Computed values

We ran PBEsol on rescaled r²SCAN geometries on cleavage along a (111) plane doped with Ag at Ir sites in iridium (space group Fm-3m) (Γ_Ag = 3.91 nm⁻² (1 per 4 primitive 2D cells), cell charge q = 0, cleaved between atomic planes spaced by 2.22 Å) (remark: not checked against measurements) and found that its change in rigid work of separation per Ag atom relative to the pure crystal is -0.84 eV, its maximum traction under rigid separation (estimated at the r2SCAN peak-traction opening) is 39.2 GPa and its estimated change in peak cohesive stress (σ_max − σ_max,pure)/σ_max,pure at the r2SCAN peak-traction opening is -12.3 %.